First-principles data

According to GGA-PBEsol, the band of the symmetric C-H stretch of CH3 bonded to N (2 modes per cell) at the reacting site before the step O-H* + (O)2Hf(NEtMe)2* → (O)3Hf(NEtMe)* + HNEtMe (earlier: Hf(NEtMe)4 binds at O-H and loses NEtMe as HNEtMe, then the grafted group loses NEtMe as HNEtMe to another O-H) on amorphous SiO2 with 4.1 OH/nm² (lateral cell size 1.5 nm²) (remark: not checked against measurements; one small patch, and a learned potential made the glass) has an out-of-plane IR intensity per cell of 95 km/mol.